DFT results

When the reaction SiH3(NiPr2) → C6H16NSi* + H* (by C-H scission; SiH3(NiPr2) = (diisopropylamino)silane) at a full inhibitor layer of butanethiol (bound by BuSH → C4H9S* + ½ H2; 6.1 per nm²), less one molecule per cell, on pristine Cu(111) (A = 1.48 nm² per cell) is calculated with r2SCAN+rVV10, the Bader charge on the reacting Cu atom in the transition state is 0.07 e, the Bader charge on the reacting C atom in the transition state is 0.44 e and the Bader charge on the reacting H atom in the transition state is -0.23 e.